Relaxed structures from a DFT study of one H2O molecule in amorphous GeS2

They can include metastable forms, forms that only their symmetry keeps from distorting, and reference structures, such as a clean host or a free molecule. Many lattices were held, and may come from another functional. Learned potentials proposed many of the starting structures, and made any amorphous part.

A cell of the film with one added H2O (34 Ge, 2 H, 1 O and 68 S atoms), relaxed in r2SCAN+rVV10:
105
Lattice="14.6854 0.0583 -0.0755 0.0581 14.6414 -0.42 -0.0757 -0.42 13.9816" pbc="T T T"
Ge 13.605 11.749 -0.189
S 0.382 10.081 0.03
H 3.97 11.61 -0.049
O 4.868 11.269 0.076
S 7.941 11.002 0.401
S 9.833 14.058 0.449
S 8.097 5.976 0.523
Ge 7.64 13.193 0.451
S 14.553 13.552 0.697
S 11.753 10.949 0.826
Ge 7.388 3.895 0.914
Ge 1.529 7.231 1.148
S 3 8.914 1.184
S 9.225 2.914 1.793
S 2.336 5.345 2.041
Ge 10.903 12.603 1.962
S 5.568 3.827 2.189
S 6.974 14.477 2.157
S 3.104 12.217 2.254
S 5.597 7.547 2.43
Ge 8.894 0.861 2.536
Ge 7.718 6.943 2.506
S 14.54 7.615 2.503
Ge 8.082 10.523 2.577
Ge 1 12.828 2.605
S 9.184 8.603 2.717
Ge 2.386 10.191 2.917
S 12.194 14.003 3.06
Ge 0.714 5.713 3.525
S 0.323 10.89 3.507
S 9.512 11.938 3.548
S 13.917 4.133 3.715
S 6.209 10.97 3.66
S 0.779 0.173 4.065
S 8.322 5.522 4.119
S 4.584 14.21 4.084
Ge 6.47 4.298 4.164
Ge 5.394 8.944 4.164
Ge 10.465 0.539 4.433
S 3.273 9.281 4.76
S 7.191 2.379 5.073
S 11.465 2.378 5.155
Ge 2.602 0.364 5.313
S 4.879 5.261 5.398
Ge 5.262 1.37 5.611
S 3.327 2.491 5.553
S 1.332 5.892 5.658
Ge 14.271 4.576 5.877
S 6.584 8.509 5.975
S 9.761 14.462 5.984
S 11.938 11.55 6.136
S 14.065 8.509 6.323
S 10.334 8.231 6.384
S 12.408 5.376 6.777
Ge 6.177 6.446 6.763
Ge 12.276 9.399 6.841
S 2.225 14.164 6.903
S 0.186 2.66 7.001
Ge 11.311 1.239 7.105
S 8.16 5.6 7.34
S 4.852 11.697 7.271
S 13.223 0.123 7.467
S 5.894 0.633 7.599
S 8.72 11.052 7.654
Ge 4.316 13.85 7.655
Ge 12.604 12.772 7.825
S 3.163 10.942 8.158
Ge 9.639 9.105 8.274
S 14.641 12.039 8.517
S 10.531 2.56 8.692
Ge 11.891 4.352 8.701
S 5.337 6.634 8.825
Ge 0.619 3.36 9.067
S 11.674 9.565 9.15
S 2.148 5.006 9.161
Ge 7.515 6.329 9.334
Ge 9.275 12.322 9.352
S 11.134 13.514 9.35
S 7.548 13.735 9.507
S 10.727 5.913 9.7
Ge 12.693 7.288 9.783
S 8.359 8.311 9.92
S 4.149 13.985 9.888
S 5.06 2.924 9.983
S 1.524 1.588 10.087
S 13.553 4.091 10.17
Ge 3.62 11.84 10.171
S 0.528 8.992 10.397
Ge 0.145 11.184 10.658
Ge 3.305 4.038 10.805
S 5.471 10.701 10.79
S 8.007 4.968 11.027
Ge 6.978 12.311 11.111
S 8.979 11.333 11.363
Ge 6.091 4.038 11.598
S 13.014 11.883 11.713
S 1.99 11.981 11.695
S 1.908 2.619 11.833
S 12.376 7.767 12.108
S 4.4 5.367 12.245
Ge 14.474 8.277 12.314
S 6.388 13.629 12.817
S 6.736 2.439 13.038
S 1.029 6.421 12.975
H 5.051 10.515 13.182

A cell of the film with one added H2O (34 Ge, 2 H, 1 O and 68 S atoms), relaxed in r2SCAN+rVV10:
105
Lattice="13.7177 0.3392 -0.3942 0.3244 13.7285 0.0822 -0.3886 0.0841 14.7193" pbc="T T T"
S 12.785 9.991 -0.063
S 10.006 8.097 0.09
S 2.202 10.816 0.164
S 12.976 2.267 0.304
Ge 4.914 7.541 0.38
S 2.855 6.638 0.647
S 6.815 6.448 0.68
S 10.287 4.541 0.885
Ge 8.597 13.368 0.878
Ge 8.536 3.154 1.126
S 2.614 0.499 1.23
S 13.092 6.582 1.248
Ge 11.908 8.498 1.258
S 9.507 11.415 1.322
S 4.446 3.528 1.439
S 9.672 1.235 1.453
S 6.293 0.256 1.617
S 5.147 9.328 1.701
Ge 0.47 0.363 1.778
Ge 3.422 5.299 2.305
S 13.858 12.595 2.35
S 11.087 3.941 2.679
S 7.519 3.773 3.043
Ge 11.562 13.307 3.101
H 0.919 2.457 3.203
O 0.7 1.5 3.332
S 9.253 6.887 3.306
S 11.872 9.26 3.342
S 1.72 4.49 3.538
H 13.625 1.739 3.595
Ge 0.355 6.267 3.648
S 4.898 6.308 3.643
Ge 6.458 0.186 3.835
Ge 9.347 4.739 3.871
S 1.555 8.094 4.119
S 4.64 1.431 4.182
S 6.242 11.796 4.298
S 11.934 1.433 4.511
Ge 11.012 7.545 4.497
S 10.766 11.682 4.686
S 12.694 6.126 4.946
S 8.219 0.92 4.969
Ge 3.532 7.493 5.015
S 3.856 9.739 5.44
Ge 9.568 12.877 6.038
S 9.628 4.447 6.065
S 6.788 6.927 6.223
Ge 12.443 0.403 6.384
Ge 4.685 1.748 6.368
S 0.371 12.06 6.405
S 10.155 8.158 6.465
Ge 6.291 11.849 6.5
S 2.531 2.225 6.674
S 6.135 3.467 6.712
S 3.293 6.217 6.836
Ge 8.84 6.385 6.896
S 4.891 10.156 7.162
Ge 5.381 5.502 7.253
S 8.334 11.449 7.273
S 5.938 13.819 7.622
S 10.878 13.788 7.586
S 13.355 1.742 7.951
Ge 1.834 1.12 8.484
Ge 1.066 11.6 8.455
S 1.636 9.45 8.604
S 2.878 12.791 8.948
S 13.365 5.007 9.042
S 10.333 3.176 9.145
S 9.045 6.356 9.116
S 5.338 5.885 9.457
S 12.072 8.466 9.452
S 13.179 11.979 9.642
S 2.627 2.466 10.062
Ge 7.36 5.277 10.154
Ge 0.066 9.514 10.193
S 7.117 3.053 10.406
Ge 11.969 3.945 10.415
Ge 12.994 6.698 10.44
S 9.471 13.74 10.463
Ge 9.158 2.215 10.755
S 12.897 2.082 11.25
S 1.269 7.005 11.646
S 11.594 5.633 11.838
Ge 2.253 1.749 12.143
S 7.798 6.294 12.113
S 0.846 8.942 12.201
S 9.47 10.674 12.26
Ge 9.683 12.879 12.501
S 1.602 13.489 12.497
S 4.382 5.271 12.685
S 9.839 2.807 12.813
Ge 11.168 8.988 12.983
Ge 11.707 1.631 13.087
S 4.267 1.727 13.124
S 4.311 8.666 13.145
S 1.422 3.489 13.307
S 7.793 13.601 13.416
Ge 6.412 5.307 13.543
S 11.674 13.181 13.453
S 4.756 12.28 13.917
S 6.867 3.192 14.04
Ge 3.53 3.652 13.983
Ge 2.653 12.876 14.347
Ge 8.152 10.148 14.378
Ge 3.947 10.338 14.564

A cell of the film with one added H2O (34 Ge, 2 H, 1 O and 68 S atoms), relaxed in r2SCAN+rVV10:
105
Lattice="13.7177 0.3392 -0.3942 0.3244 13.7285 0.0822 -0.3886 0.0841 14.7193" pbc="T T T"
S 2.176 10.674 0.138
S 13.086 2.706 0.199
S 9.946 8.107 0.234
Ge 4.916 7.456 0.44
S 12.724 10.27 0.465
S 2.844 6.574 0.618
S 6.808 6.357 0.803
Ge 8.616 13.236 0.946
S 10.231 4.543 0.964
Ge 8.568 3.114 1.271
S 12.948 6.705 1.33
S 2.48 0.366 1.398
S 9.867 1.122 1.435
S 9.309 11.237 1.395
S 4.373 3.443 1.452
Ge 11.736 8.602 1.46
S 6.427 0.474 1.623
S 5.093 9.236 1.77
S 13.254 13.17 2.169
Ge 0.459 1.148 2.319
Ge 3.307 5.209 2.293
S 11.097 3.97 2.726
S 7.539 3.681 3.152
Ge 11.573 13.926 3.292
S 1.55 4.391 3.399
S 9.196 6.84 3.466
S 11.698 9.286 3.597
Ge 0.306 6.226 3.667
S 4.805 6.165 3.667
Ge 6.367 0.282 3.829
Ge 9.355 4.705 3.987
S 4.538 1.486 4.169
S 1.522 8.041 4.167
S 6.161 11.874 4.173
S 10.495 12.204 4.178
Ge 10.978 7.483 4.648
S 11.804 1.804 4.661
S 12.688 6.077 5.012
Ge 3.49 7.402 5.019
S 8.024 1.101 5.094
S 3.942 9.648 5.301
Ge 9.43 13.039 5.945
S 0.217 12.153 6.069
S 9.607 4.357 6.17
Ge 12.367 0.434 6.346
S 6.762 6.827 6.275
Ge 4.612 1.733 6.366
Ge 6.231 11.832 6.378
S 10.156 8.027 6.646
S 2.458 2.204 6.656
S 6.065 3.409 6.822
S 3.258 6.21 6.9
Ge 8.795 6.29 7.015
S 8.338 11.398 6.989
S 4.929 10.092 7.056
Ge 5.327 5.463 7.341
S 10.845 13.608 7.541
S 5.87 13.75 7.574
S 13.324 1.603 7.981
S 1.424 9.315 8.003
Ge 0.993 11.494 8.05
Ge 1.823 0.968 8.398
S 2.856 12.602 8.554
S 13.419 4.901 8.861
S 10.354 3.177 9.125
S 8.979 6.3 9.227
S 13.293 11.864 9.386
S 5.287 5.838 9.548
S 12.15 8.408 9.548
Ge 0.205 9.401 9.887
S 2.717 2.202 10.007
Ge 12.077 3.886 10.324
Ge 7.307 5.214 10.26
Ge 13.202 6.596 10.292
S 7.122 2.986 10.44
S 9.58 13.773 10.528
Ge 9.207 2.258 10.779
S 1.627 6.836 11.065
S 12.914 2.005 11.193
S 1.448 8.793 11.648
S 11.861 5.577 11.774
Ge 2.319 1.589 12.126
S 7.825 6.194 12.221
O 13.068 11.003 12.348
S 9.821 10.741 12.371
S 1.67 13.344 12.521
H 12.721 11.908 12.57
Ge 9.805 12.953 12.575
S 9.877 2.957 12.782
S 4.473 5.156 12.75
S 4.319 1.61 13.136
Ge 11.814 9.449 13.116
Ge 11.812 1.893 13.152
S 1.492 3.397 13.166
S 4.422 8.6 13.204
H 0.218 10.597 13.216
S 7.891 13.619 13.495
S 11.693 13.441 13.644
Ge 6.464 5.212 13.675
Ge 3.548 3.527 13.979
S 4.738 12.247 14.13
S 6.905 3.074 14.19
Ge 8.225 10.022 14.258
Ge 2.582 12.838 14.506
Ge 3.963 10.264 14.611

A cell of the film with one added H2O (34 Ge, 2 H, 1 O and 68 S atoms), relaxed in r2SCAN+rVV10:
105
Lattice="13.7177 0.3392 -0.3942 0.3244 13.7285 0.0822 -0.3886 0.0841 14.7193" pbc="T T T"
S 12.839 10.021 0.032
S 13.136 2.474 0.119
S 10.124 8.015 0.079
S 2.26 10.688 0.194
Ge 5.025 7.432 0.375
S 2.971 6.521 0.601
S 6.938 6.345 0.71
S 10.39 4.417 0.878
Ge 8.737 13.141 0.939
Ge 8.705 3.016 1.197
S 13.115 6.594 1.273
Ge 11.96 8.515 1.336
S 9.488 11.138 1.323
S 2.597 0.359 1.382
S 9.995 1.002 1.397
S 4.548 3.424 1.426
S 6.531 0.319 1.639
S 5.238 9.191 1.727
S 13.332 12.964 2.103
Ge 0.522 0.993 2.272
Ge 3.464 5.172 2.278
S 11.245 3.871 2.653
S 7.687 3.618 3.072
S 9.361 6.781 3.319
Ge 11.699 13.752 3.265
S 1.71 4.322 3.374
S 11.853 9.248 3.441
Ge 0.465 6.151 3.627
S 4.944 6.154 3.648
Ge 6.463 0.194 3.86
Ge 9.505 4.648 3.886
S 1.644 7.988 4.112
S 4.662 1.457 4.15
S 10.559 12.09 4.192
S 6.228 11.816 4.296
Ge 11.116 7.447 4.525
S 11.956 1.654 4.592
S 12.805 6.035 4.944
Ge 3.617 7.391 4.998
S 8.122 1.043 5.099
S 3.988 9.634 5.377
Ge 9.526 12.987 5.951
S 9.734 4.341 6.078
S 6.883 6.829 6.217
S 0.304 11.998 6.237
Ge 4.723 1.719 6.348
Ge 12.475 0.362 6.35
S 10.26 8.026 6.5
Ge 6.308 11.794 6.522
S 2.565 2.173 6.643
S 6.184 3.405 6.771
S 3.374 6.177 6.864
Ge 8.919 6.274 6.916
S 8.45 11.379 7.047
S 4.987 10.04 7.134
Ge 5.452 5.455 7.29
S 10.934 13.599 7.535
S 5.903 13.76 7.634
S 13.409 1.641 7.914
Ge 1.04 11.485 8.285
Ge 1.906 1.002 8.419
S 1.566 9.328 8.4
S 2.897 12.627 8.714
S 13.457 4.958 8.964
S 10.43 3.064 9.087
S 9.135 6.238 9.131
O 6.392 11.3 9.41
S 5.439 5.854 9.491
S 12.094 8.388 9.486
S 13.23 11.902 9.538
H 7.208 11.746 9.683
S 2.751 2.263 10.029
H 5.696 11.633 9.994
Ge 0.106 9.431 10.1
Ge 7.445 5.179 10.181
Ge 12.096 3.844 10.338
S 7.191 2.956 10.38
Ge 13.084 6.617 10.406
S 9.469 13.646 10.461
Ge 9.244 2.138 10.709
S 13.039 1.999 11.15
S 1.372 6.955 11.569
S 11.715 5.508 11.79
Ge 2.368 1.594 12.142
S 0.984 8.913 12.082
S 7.963 6.129 12.158
S 9.653 10.616 12.23
Ge 9.865 12.824 12.5
S 1.725 13.349 12.533
S 9.946 2.732 12.73
S 4.585 5.117 12.699
Ge 11.356 8.954 13.038
S 4.39 1.586 13.114
Ge 11.89 1.66 13.058
S 1.579 3.405 13.218
S 4.423 8.597 13.164
S 11.866 13.173 13.355
S 7.983 13.518 13.493
Ge 6.582 5.158 13.608
Ge 3.658 3.512 13.968
S 7.01 3.01 14.135
S 4.816 12.204 14.058
Ge 8.223 9.98 14.24
Ge 2.674 12.816 14.498
Ge 4.009 10.248 14.617

A cell of the film with one added H2O (34 Ge, 2 H, 1 O and 68 S atoms), relaxed in r2SCAN+rVV10:
105
Lattice="13.7177 0.3392 -0.3942 0.3244 13.7285 0.0822 -0.3886 0.0841 14.7193" pbc="T T T"
S 12.835 10.021 0.029
S 13.136 2.477 0.114
S 10.121 8.02 0.091
S 2.254 10.68 0.181
Ge 5.022 7.429 0.387
S 2.968 6.513 0.606
S 6.936 6.344 0.72
S 10.395 4.425 0.886
Ge 8.738 13.153 0.942
Ge 8.708 3.026 1.205
S 13.113 6.596 1.278
Ge 11.962 8.519 1.342
S 9.489 11.15 1.328
S 2.59 0.349 1.382
S 9.997 1.011 1.401
S 4.543 3.415 1.425
S 6.536 0.338 1.644
S 5.226 9.188 1.74
S 13.323 12.961 2.107
Ge 0.515 0.988 2.266
Ge 3.461 5.161 2.281
S 11.248 3.878 2.662
S 7.691 3.628 3.081
S 9.366 6.791 3.325
Ge 11.692 13.753 3.27
S 1.704 4.318 3.378
S 11.859 9.259 3.445
Ge 0.466 6.152 3.631
S 4.944 6.138 3.652
Ge 6.467 0.212 3.864
Ge 9.509 4.659 3.895
S 1.647 7.988 4.11
S 4.664 1.472 4.153
S 10.546 12.095 4.196
S 6.233 11.832 4.289
Ge 11.121 7.459 4.53
S 11.954 1.652 4.6
S 12.807 6.046 4.952
Ge 3.622 7.39 4.991
S 8.125 1.055 5.109
S 4.012 9.634 5.332
Ge 9.52 12.991 5.96
S 9.738 4.351 6.086
S 6.886 6.837 6.222
S 0.299 11.988 6.233
Ge 12.473 0.351 6.351
Ge 4.719 1.73 6.351
S 10.263 8.037 6.506
Ge 6.298 11.802 6.514
S 2.559 2.178 6.642
S 6.181 3.413 6.78
S 3.38 6.198 6.872
Ge 8.923 6.285 6.923
S 8.437 11.383 7.05
S 4.974 10.047 7.109
Ge 5.454 5.466 7.296
S 10.936 13.586 7.543
S 5.9 13.767 7.632
S 13.408 1.629 7.917
Ge 1.042 11.478 8.279
Ge 1.906 0.998 8.416
S 1.571 9.322 8.386
S 2.899 12.623 8.702
S 13.454 4.94 8.946
S 10.423 3.066 9.086
S 9.136 6.25 9.139
O 6.352 11.268 9.379
S 5.441 5.866 9.497
S 12.107 8.379 9.484
S 13.243 11.891 9.542
H 7.186 11.686 9.639
S 2.758 2.256 10.024
H 5.68 11.621 9.98
Ge 0.121 9.419 10.094
Ge 7.447 5.187 10.189
Ge 12.097 3.835 10.332
S 7.188 2.966 10.385
Ge 13.101 6.602 10.387
S 9.465 13.651 10.465
Ge 9.239 2.143 10.711
S 13.035 1.988 11.146
S 1.402 6.931 11.521
S 11.735 5.505 11.784
Ge 2.38 1.586 12.137
S 1.019 8.882 12.063
S 7.963 6.137 12.165
S 9.642 10.621 12.238
Ge 9.856 12.83 12.505
S 1.734 13.342 12.525
S 9.946 2.741 12.73
S 4.587 5.116 12.701
Ge 11.341 8.953 13.042
S 4.399 1.583 13.113
Ge 11.886 1.661 13.056
S 1.583 3.396 13.211
S 4.428 8.592 13.175
S 11.855 13.177 13.365
S 7.976 13.527 13.498
Ge 6.582 5.164 13.615
Ge 3.661 3.507 13.966
S 7.013 3.018 14.142
S 4.817 12.201 14.076
Ge 8.222 9.986 14.252
Ge 2.67 12.809 14.496
Ge 4.006 10.244 14.624
